DFT results

PtCo4Fe (space group P6/mmm) by r2SCAN -> net moment 1.80 μB per atom
Al2MnMo3C2 (space group P3m1) by RPA@PBEsol (remark: doubtful: it includes the strain energy of another functional's geometry) -> energy of formation -0.19 eV per atom
AlGa2B2As5 (space group Cm) by revPBE0 -> calculated band gap 1.96 eV
Ga2SiO (space group I-42d) by LDA -> density of states within about 0.2 eV of the Fermi level 0.071 states/eV per atom